| compound | symmetry | theory | calculated band gap E_g [eV] |
|---|---|---|---|
| Na3Al3Sb4 | I-43d | HSE06 hybrid DFT | 0.96 |